First-principles data

Within DFT-r2SCAN, a (010)-oriented surface of monoclinic ZrO2 (P21/c) (baddeleyite structure (a < b < c, monoclinic angle β = 99°), 15.7 Å slab relaxed in 1×1, cleavage plane between layers 0.08 Å apart, O termination on both surfaces, Zr atom at depth 1.05 Å from the outermost atom) (remark: may depend on the slab's thickness; the slab may have begun to change phase, so it may depend on the thickness) is found to have a nearest-neighbor Zr–O distance (smaller of 2 distinct values) of 1.983 angstrom and a minimum Zr–O separation (largest of its 2 different values) of 1.993 angstrom.